| crystal | space group | functional | remark | alloy formation enthalpy from the I4/mmm parent compounds HfTiGe and ZrTiGe [meV per atom] |
|---|---|---|---|---|
| orthorhombic Ti₄Zr₃HfGe₄ | Amm2 | SG4 | doubtful: it includes the strain energy of another functional's geometry | 0.466 |